Compound & Symmetry & Case & Method & Remark & Result \\
\hline
AgTa2F12 & #2 & - & r2SCAN+D3(BJ)-ATM & - & density of states within about 0.4 eV of the Fermi energy 0.195 states/eV per atom \\
MgSiPAs & #9 & - & HISS & - & calculated bandgap energy 2.14 eV \\
Pd4Y3Mg & #123 & neutral antisite Y on the Mg sublattice (Y_Mg), 32-atom cell, from the pure elements & PBEsol & - & defect formation energy -0.42 eV \\
CdIn4As4Se & R3m & (11-20) surface, 4.3 Å film & PBEsol & - & surface energy 0.42 J/m^2 \\
NiCo2Fe4Mn3 & #47 & - & MEAM (force field) & without LO-TO splitting & top zone-centre optical mode 262 cm-1 \\
La9InAl2 & P4/mmm & Y substituting for La (site 3 of 4), 1 in 18 & AM05 & - & density of states within about 0.4 eV of the Fermi energy 1.179 states/eV per atom \\
HfTe5 & #8 & two-dimensional structure, 1 layer & HSE06+D3 & - & E_vac − E_CBM 4.21 eV \\
AlTa2O6 & #136 & - & MACE-MPA-0 (machine-learned potential) & - & C44 111.3 GPa; νH 0.298; longitudinal sound speed in the polycrystalline material 6.838 km s⁻¹; transverse elastic wave velocity in the polycrystal 3.667 km s⁻¹; elastic-constant Debye temperature TD 549.0 K \\